When BeCdSSe (space group P3m1, no. 156) (-2.4% equibiaxial strain in (0001)) is calculated with PBEsol, the strain along the (0001) plane normal is 1.281 %.

We ran PBEsol on SrGaGeH (space group P3m1, no. 156) (+1% equibiaxial strain in (0001)) and found that its strain along the (0001) plane normal is -0.657 %.

When ordered AlP<sub>0.5</sub>As<sub>0.5</sub> (space group P3m1, no. 156) (+1.2% equibiaxial strain in (0001)) is calculated with PBEsol, the strain along the (0001) plane normal is -0.597 %.

We ran PBEsol on kotulskite (palladium monotelluride) (space group P6<sub>3</sub>/mmc, no. 194) (+1.5% equibiaxial strain in (0001)) and found that its strain along the (0001) plane normal is -1.371 %.